{"compound": "Hf2TiSi2", "space_group": "P4/mbm", "method": "HISS", "near-Fermi-level density of states (DOS, window half-width ≈ 0.4 eV) [states/eV per atom]": 0.521}
{"compound": "Y3Ni8Ag", "space_group": "R3m", "system": "Sc substituting for Y (next to 12 Ni and 4 Y), 1 in 9", "method": "hybrid DFT (HSE06)", "near-Fermi-level density of states (DOS, window half-width ≈ 0.4 eV) [states/eV per atom]": 0.514}
{"compound": "Hf3Ti2Se9Te", "space_group": "P3m1, no. 156", "system": "Nb at the Hf position (site 1 of 3), substituted fraction x = 1/9", "method": "HSE06+D3(BJ)", "near-Fermi-level density of states (DOS, window half-width ≈ 0.4 eV) [states/eV per atom]": 0.218}
{"compound": "Ta2W3Mo3", "space_group": "Pmm2, no. 25", "system": "Nb at the Mo position (next to 4 Mo, 2 Ta and 2 W), substituted fraction x = 1/12", "method": "hybrid DFT (HSE06)", "near-Fermi-level density of states (DOS, window half-width ≈ 0.4 eV) [states/eV per atom]": 0.384}
{"compound": "Ti7Al", "space_group": "Fm-3m", "system": "neutral Ti vacancy (next to 12 Ti), 32-atom cell", "method": "WC", "near-Fermi-level density of states (DOS, window half-width ≈ 0.4 eV) [states/eV per atom]": 1.474}
{"compound": "CaYAgIn", "space_group": "F-43m", "system": "neutral Ag-on-Ca antisite, 32-atom cell", "method": "DFT (PBEsol)", "near-Fermi-level density of states (DOS, window half-width ≈ 0.4 eV) [states/eV per atom]": 0.558}
{"compound": "Cu3Au-type Ni3In", "system": "Ru at the In position, substituted fraction x = 1/8", "method": "AM05", "near-Fermi-level density of states (DOS, window half-width ≈ 0.4 eV) [states/eV per atom]": 1.199, "spin polarization near E_F [%]": -0.59, "net magnetic moment of the simulation cell (spin only) [Bohr magnetons]": 0.155, "maximum local spin moment [Bohr magnetons]": 0.009}
{"compound": "Sc2IrAl", "space_group": "Fm-3m, no. 225", "system": "neutral Al vacancy defect, periodic cell with 32 atoms", "method": "r2SCAN+SOC", "near-Fermi-level density of states (DOS, window half-width ≈ 0.4 eV) [states/eV per atom]": 0.405}
{"compound": "SnGeTe", "space_group": "P21/m, no. 11", "method": "DFT-LDA", "near-Fermi-level density of states (DOS, window half-width ≈ 0.4 eV) [states/eV per atom]": 0.277}
{"compound": "Cu3AsS4", "space_group": "Pmn21", "method": "hybrid DFT (HSE06)", "near-Fermi-level density of states (DOS, window half-width ≈ 0.4 eV) [states/eV per atom]": 0.013}
{"compound": "BaSrZn2", "space_group": "R3m, no. 160", "system": "neutral Zn vacancy defect (site 2 of 2), periodic cell with 28 atoms", "method": "DFT (r2SCAN)", "near-Fermi-level density of states (DOS, window half-width ≈ 0.4 eV) [states/eV per atom]": 0.930}
{"compound": "YbB2 (ytterbium diboride)", "space_group": "P6/mmm, no. 191", "method": "MS-PBEl", "near-Fermi-level density of states (DOS, window half-width ≈ 0.4 eV) [states/eV per atom]": 0.300}
{"compound": "CrMnAs", "space_group": "P4/nmm", "system": "Ti substituting for Mn, 1 in 8", "method": "optPBE-vdW", "remark": "doubtful", "near-Fermi-level density of states (DOS, window half-width ≈ 0.4 eV) [states/eV per atom]": 0.872, "spin polarization near E_F [%]": -3.63, "net magnetic moment of the simulation cell (spin only) [Bohr magnetons]": 0.722, "maximum local spin moment [Bohr magnetons]": 2.790}
{"compound": "WCr4", "space_group": "I4/m", "system": "neutral H interstitial, 25-atom cell", "method": "DFT-LDA", "near-Fermi-level density of states (DOS, window half-width ≈ 0.4 eV) [states/eV per atom]": 0.841}
{"compound": "Nb3Ir", "space_group": "Pm-3n", "system": "Rh substituting for Nb, 1 in 24", "method": "rev-vdW-DF2", "near-Fermi-level density of states (DOS, window half-width ≈ 0.4 eV) [states/eV per atom]": 0.788}
{"compound": "BaSr2Ca4", "space_group": "P3m1, no. 156", "system": "neutral Sr on the Ba site, periodic cell with 28 atoms", "method": "vdW-DF3-opt2", "near-Fermi-level density of states (DOS, window half-width ≈ 0.4 eV) [states/eV per atom]": 1.459}
{"compound": "YAuSi", "space_group": "P63mc, no. 186", "system": "neutral Y vacancy defect, periodic cell with 24 atoms", "method": "r2SCAN+D3(BJ)", "near-Fermi-level density of states (DOS, window half-width ≈ 0.4 eV) [states/eV per atom]": 0.390}
{"compound": "Ti2Sn", "space_group": "P63/mmc, no. 194", "method": "HISS+SOC", "near-Fermi-level density of states (DOS, window half-width ≈ 0.4 eV) [states/eV per atom]": 0.394}
{"compound": "pyrite-type iridium oxide", "system": "Zn at the Ir position, substituted fraction x = 1/16", "method": "r2SCAN+SOC", "near-Fermi-level density of states (DOS, window half-width ≈ 0.4 eV) [states/eV per atom]": 0.557}
{"compound": "VMn3Te8", "system": "Ga substituting for Mn in a sheet, 1 in 9", "method": "DFT (PBEsol)", "near-Fermi-level density of states (DOS, window half-width ≈ 0.4 eV) [states/eV per atom]": 0.589, "spin polarization near E_F [%]": 2.61, "maximum local spin moment [Bohr magnetons]": 2.926}
{"compound": "SrCa3MgZn3", "space_group": "Fmmm", "method": "DFT (r2SCAN)", "near-Fermi-level density of states (DOS, window half-width ≈ 0.4 eV) [states/eV per atom]": 0.726, "Sr4MgZn3–Ca4MgZn3 mixing energy (I4/mmm endmembers as reference) [meV/atom]": 10.63}
{"compound": "Sc3GaO", "space_group": "Cmcm, no. 63", "method": "WC", "near-Fermi-level density of states (DOS, window half-width ≈ 0.4 eV) [states/eV per atom]": 0.705}
{"compound": "LaTi2FeO6", "space_group": "R3, no. 146", "system": "neutral Fe vacancy defect, periodic cell with 40 atoms", "method": "optB88-vdW", "near-Fermi-level density of states (DOS, window half-width ≈ 0.4 eV) [states/eV per atom]": 0.457, "spin polarization near E_F [%]": -63.13, "net magnetic moment of the simulation cell (spin only) [Bohr magnetons]": 10.16, "maximum local spin moment [Bohr magnetons]": 3.473}
{"compound": "NbAlC", "space_group": "P4/nmm", "method": "r2SCAN+D3(BJ)-ATM", "near-Fermi-level density of states (DOS, window half-width ≈ 0.4 eV) [states/eV per atom]": 0.445}